Simulation summary

LiLuMgN2 [P3m1] by r²SCAN -> volume 11.4 Å³/atom
orthorhombic H2 O2 Pb1 [#43] by r²SCAN+rVV10 -> volume 12.5 Å³/atom
monoclinic As3 Li1 Si6 [#12] by r²SCAN -> volume 21.5 Å³/atom
Rb2NaSbCl6 [Fm-3m] by r²SCAN+rVV10 -> volume 29.6 Å³/atom
cubic Ag1 Bi1 Cl6 Rb2 [#225] by HSE06+D3 -> volume 30.1 Å³/atom
orthorhombic Hf1 O4 Pt1 [#65] by r²SCAN -> volume 11.8 Å³/atom
Zr5Te6 [Pm] by r²SCAN+D4 -> volume 26.2 Å³/atom
trigonal Li2 P2 Zr1 [#164] by r²SCAN+rVV10 -> volume 16.9 Å³/atom